DFT results

According to PBEsol ΔSCF on HSE06+D3(BJ) geometries, an S atom (bonded to 3 Mo at 2.35 to 2.37 Å; 3.1 Å from the defect's centre; 1.5 Å into the monolayer MoS2 from the other interface) at an S vacancy (charge -2; spin moment 2 μB; 1.5 Å into the monolayer MoS2 from the interface) in a stack of a-HfO$_{2}$ on monolayer MoS$_{2}$ (remark: atoms' shifts narrowly missed their lab check; one small model of the interface) has an initial-state part of the S 2p shift (relative to the same atom without the defect) of -1.00 eV and a final-state (screening) part of the S 2p shift (relative to the same atom without the defect) of 0.17 eV.